Simulation summary

DFT-r2SCAN run on near-interface trivalent silicon (two Si back bonds, one O back bond), HfO2 on Si(001), 0.6 Å into the Si from interface 2, the lower (001) face of Si against HfO2, total charge +1, reaction: Si-H + H on an anion → bare Si + H2 (remark: one path at one site in one model; the same calculation in HSE06 missed its lab check) finished: transition-state energy relative to the isolated neutral dangling bond, gas-phase H2 and a hole at the Si valence-band maximum = 0.01 eV, EFS relative to isolated DB⁰ + H2(g) + h⁺ at the Si VBM = -0.04 eV